## Ru₂Al₃ [I4/mmm]
MACE-MPA-0 (machine-learned potential) results
lowest optical phonon frequency at Γ (imaginary shown as negative): 128.9 1/cm

## ordered MgSn₀.₅Ge₀.₅As₂ [I-4]
WC results
lowest optical phonon frequency at Γ (imaginary shown as negative): 61.80 1/cm

## CsRbK₂OI₂ [I4mm]
r2SCAN results
lowest optical phonon frequency at Γ (imaginary shown as negative): 33.31 1/cm

## LuNi₄Au [F-43m]
PET-OMat-S (machine-learned potential) results
lowest optical phonon frequency at Γ (imaginary shown as negative): 101.1 1/cm

## Cs2VI3F [Immm]
PBEsol results
lowest optical phonon frequency at Γ (imaginary shown as negative): 25.59 1/cm

## Mg₂YZn₃ [P4/mmm]
HSE06 results
lowest optical phonon frequency at Γ (imaginary shown as negative): 89.66 1/cm

## C₅P₄ [R3c], external pressure of 0.5 GPa
HSE06+D3(BJ) results
lowest optical phonon frequency at Γ (imaginary shown as negative): 40.14 1/cm

## AgCu₄ [I4/m]
HSE06 results
lowest optical phonon frequency at Γ (imaginary shown as negative): 118.4 1/cm

## InS [R-3m], +3% shear strain between [11-20] and [0001]
LDA results
lowest optical phonon frequency at Γ (imaginary shown as negative): 45.63 1/cm

## InGa3Sb4 [P-43m]
r2SCAN results
lowest optical phonon frequency at Γ (imaginary shown as negative): 33.52 1/cm
lattice thermal conductivity at 300 K, averaged over x, y and z: 18.52 W/(m K)
mean κ_lat of the monoisotopic crystal at T = 300 K: 18.77 W/(m K)

## Ba₂CoGa [R3m], uniaxially strained by +1% along [11-20], zero transverse strain
PBEsol results
lowest optical phonon frequency at Γ (imaginary shown as negative): 35.33 1/cm

## ordered Ga₀.₅In₀.₅SbTe₃ [Imm2]
SevenNet-l3i5 (machine-learned potential) results
lowest optical phonon frequency at Γ (imaginary shown as negative): -64.10 1/cm

## VFe4AlSi2 [R-3m], -1.5% biaxial strain in the (10-10) plane
HISS results
lowest optical phonon frequency at Γ (imaginary shown as negative): 243.7 1/cm

## KCaAs [P4/nmm]
PBEsol results
lowest optical phonon frequency at Γ (imaginary shown as negative): 49.26 1/cm
mean clamped-ion dielectric constant: 5.915
mean long-wavelength refractive index: 2.432

## Cu₂Au₂Ag [C2/c]
PET-OMat-S (machine-learned potential) results
lowest optical phonon frequency at Γ (imaginary shown as negative): 32.68 1/cm

## CoCuAl [I4mm]
PET-OMat-S (machine-learned potential) results
lowest optical phonon frequency at Γ (imaginary shown as negative): 196.8 1/cm

## YHf2N3 [P-3m1], +2% uniaxial strain along [0001], other dimensions held
HSE06 results
lowest optical phonon frequency at Γ (imaginary shown as negative): 97.96 1/cm

## CdZn₂Se₃ [P3m1]
HISS results
lowest optical phonon frequency at Γ (imaginary shown as negative): 41.02 1/cm

## Sc₄PdNi₂Cu [R-3m], [0001]–[1-100] shear strain: +4.5%
PET-OMAD-S (machine-learned potential) results
lowest optical phonon frequency at Γ (imaginary shown as negative): 75.86 1/cm

## ZrSn2S5Se [P3m1]
rVV10 results
lowest optical phonon frequency at Γ (imaginary shown as negative): 21.61 1/cm

## Ti₂CuGe [P4/mmm]
r2SCAN results
lowest optical phonon frequency at Γ (imaginary shown as negative): 118.1 1/cm

## ordered K₀.₅Rb₀.₅BiS₂ [C2]
PBEsol results
lowest optical phonon frequency at Γ (imaginary shown as negative): 47.30 1/cm

## KLuO₂ [P6₃/mmc]
SevenNet-0 (machine-learned potential) results
lowest optical phonon frequency at Γ (imaginary shown as negative): 39.18 1/cm

## ZrSnS₄ [I-4]
r2SCAN results
lowest optical phonon frequency at Γ (imaginary shown as negative): 68.47 1/cm

## MgBiO₃ [R-3], biaxially strained by +1% in the (10-10) plane
HSE06 results
lowest optical phonon frequency at Γ (imaginary shown as negative): 97.17 1/cm

## YFe₂GeSi [I4mm]
PET-OMat-S (machine-learned potential) results
lowest optical phonon frequency at Γ (imaginary shown as negative): 141.1 1/cm

## 3R-tantalum diselenide, external pressure of 6 GPa
HSE06+D3(BJ) results
lowest optical phonon frequency at Γ (imaginary shown as negative): 161.6 1/cm

## SnGeSi₄ [P3m1]
PBEsol results
lowest optical phonon frequency at Γ (imaginary shown as negative): 56.29 1/cm

## L12 Fe₃Ga, biaxially strained by +1% in the (001) plane
PET-OMat-S (machine-learned potential) results
lowest optical phonon frequency at Γ (imaginary shown as negative): 176.7 1/cm

## BeZnGe2As4 [I-4], -1% uniaxial strain along [110]
r2SCAN results
lowest optical phonon frequency at Γ (imaginary shown as negative): 90.12 1/cm

## La₂Ge₂Se [R-3m]
LDA results
lowest optical phonon frequency at Γ (imaginary shown as negative): 95.85 1/cm

## Ca2Ni3 [P-3m1]
HSE06 results
lowest optical phonon frequency at Γ (imaginary shown as negative): 81.33 1/cm